| Formula | Symmetry | Theory | Remark | ΔH_mix relative to In6CN2 (C2/m) and In6CP2 (C2/m) [meV per atom] |
|---|---|---|---|---|
| In12C2P3N | P1, #1 | DFT-HSE06 | doubtful: it includes the strain energy of another functional's geometry | 16.41 |